## V3PtN (vanadium platinum nitride) (C2/m), (100) surface plane, 4.4 Å thick
PBEsol+DMFT results
largest screened d-shell local moment in the paramagnetic phase: 0.470 Bohr magnetons
max. instantaneous d moment: 2.039 Bohr magnetons
quasiparticle mass enhancement 1/Z: 1.383

## Ta2MoSi2 (tantalum molybdenum silicide) (P4/mbm), (100) surface plane, 6.5 Å thick
PBEsol+DMFT results
largest screened d-shell local moment in the paramagnetic phase: 0.000 Bohr magnetons
max. instantaneous d moment: 1.761 Bohr magnetons

## W3Ni2N (P4132), P substituting for N, 1 in 4
PBEsol+DMFT results
largest screened d-shell local moment in the paramagnetic phase: 0.087 Bohr magnetons
max. instantaneous d moment: 1.068 Bohr magnetons

## hexagonal Mn3Ge (P63/mmc)
PBEsol+DMFT results
largest screened d-shell local moment in the paramagnetic phase: 3.067 Bohr magnetons
max. instantaneous d moment: 3.357 Bohr magnetons

## Fe-Co-Al compound FeCoAl2 (I41/amd), substitutional nickel on the iron site (Ni_Fe), 25% Ni substitution
PBEsol+DMFT results
largest screened d-shell local moment in the paramagnetic phase: 0.346 Bohr magnetons
max. instantaneous d moment: 1.622 Bohr magnetons

## MgCoCrS4 (magnesium cobalt chromium sulfide) (Imma), substitutional niobium on the chromium site (Nb_Cr), 1-in-4 replacement
PBEsol+DMFT results
largest screened d-shell local moment in the paramagnetic phase: 3.113 Bohr magnetons
max. instantaneous d moment: 3.321 Bohr magnetons

## Fe-Ir-Rh compound FeIr3Rh12 (P4/mmm), substitutional silver on the rhodium site (Ag_Rh) (site 1 of 5), 8.33% Ag substitution
PBEsol+DMFT results
largest screened d-shell local moment in the paramagnetic phase: 2.780 Bohr magnetons
max. instantaneous d moment: 2.939 Bohr magnetons

## MgLa2YCo (P4/mmm), neutral Y vacancy, 30-atom cell
PBEsol+DMFT results
largest screened d-shell local moment in the paramagnetic phase: 0.074 Bohr magnetons
max. instantaneous d moment: 1.385 Bohr magnetons